First-principles data

[r2SCAN+U] Cr(IO3)(SeO3) (P3, No. 143): shear modulus of elasticity = 31 GPa, E-modulus = 78 GPa
[r2SCAN+U] ordered K0.5Na0.5NiO2 (P1, No. 1): shear modulus of elasticity = 26 GPa, E-modulus = 66 GPa
[r²SCAN] SrAg4Au (P-6m2, No. 187): shear modulus of elasticity = 27 GPa, E-modulus = 73 GPa
[r2SCAN+rVV10] Na3NbO4 (I-43m, No. 217): shear modulus of elasticity = 55 GPa, E-modulus = 133 GPa
[r2SCAN+rVV10] In2Te3Se2 (Cm): shear modulus of elasticity = 17 GPa, E-modulus = 41 GPa
[r2SCAN+U] Ti2Nb7O9 (P4/mmm, No. 123): shear modulus of elasticity = 145 GPa, E-modulus = 363 GPa
[r2SCAN+rVV10] LaBe2B3O8 (P1, No. 1): shear modulus of elasticity = 116 GPa, E-modulus = 286 GPa
[r²SCAN] ordered Zr0.25Ti0.75C (R-3m, No. 166): shear modulus of elasticity = 181 GPa, E-modulus = 438 GPa
[r²SCAN] KNa5AlAs3 (P-1, No. 2): shear modulus of elasticity = 15 GPa, E-modulus = 37 GPa
[r2SCAN+rVV10] KBeP3O9 (P212121, No. 19): shear modulus of elasticity = 30 GPa, E-modulus = 71 GPa
[r²SCAN] BaCa2O3 (P-3m1): shear modulus of elasticity = 58 GPa, E-modulus = 146 GPa
[r2SCAN+rVV10] chalcopyrite AgAlSe2: shear modulus of elasticity = 16 GPa, E-modulus = 44 GPa
[r²SCAN] Li2SiO3 (C2/m, No. 12): shear modulus of elasticity = 118 GPa, E-modulus = 280 GPa
[r²SCAN] MgW3O8 (P-1): shear modulus of elasticity = 107 GPa, E-modulus = 277 GPa
[r2SCAN+rVV10] Na2SbAsSe4 (P1, No. 1): shear modulus of elasticity = 11 GPa, E-modulus = 27 GPa
[r2SCAN+rVV10] LiAgCuAlSe4 (I-4): shear modulus of elasticity = 7 GPa, E-modulus = 20 GPa
[PBEsol] Cu3Si (Pm-3m, No. 221): shear modulus of elasticity = 66 GPa, E-modulus = 174 GPa
[r2SCAN+U] Fe2Al2As2O9 (Pbam): shear modulus of elasticity = 57 GPa, E-modulus = 143 GPa
[r²SCAN] NaP3 (C2221, No. 20): shear modulus of elasticity = 6 GPa, E-modulus = 16 GPa
[r2SCAN+rVV10] Lu2Pt2BiSb (I-42d): shear modulus of elasticity = 54 GPa, E-modulus = 139 GPa
[r2SCAN+rVV10] Cs2CdSiO4 (C2221, No. 20): shear modulus of elasticity = 26 GPa, E-modulus = 68 GPa
[r²SCAN] SrMgZnN2 (P3m1, No. 156): shear modulus of elasticity = 80 GPa, E-modulus = 193 GPa
[r²SCAN] Ta2Ge (Pnma): shear modulus of elasticity = 108 GPa, E-modulus = 277 GPa
[r²SCAN] Co3Ga3O8 (P4332, No. 212): shear modulus of elasticity = 82 GPa, E-modulus = 218 GPa
[r²SCAN] SrAlSn (P3m1, No. 156): shear modulus of elasticity = 30 GPa, E-modulus = 73 GPa
[r²SCAN] NaGeB6 (Cmce, No. 64): shear modulus of elasticity = 125 GPa, E-modulus = 294 GPa
[PBEsol] HfNbN (P4/mmm, No. 123): shear modulus of elasticity = 86 GPa, E-modulus = 229 GPa
[r2SCAN+rVV10] LiInSeS (R3m): shear modulus of elasticity = 35 GPa, E-modulus = 85 GPa
[r²SCAN] IrSi3As3 (P21, No. 4): shear modulus of elasticity = 78.9 GPa, E-modulus = 193 GPa
[r2SCAN+U] Cu3HfO4 (C2/m, No. 12): shear modulus of elasticity = 31 GPa, E-modulus = 83 GPa
[r²SCAN] TiNi4H (Cmmm, No. 65): shear modulus of elasticity = 99 GPa, E-modulus = 257 GPa
[r2SCAN+U] NdCu3Al4O12 (Im-3): shear modulus of elasticity = 150 GPa, E-modulus = 369 GPa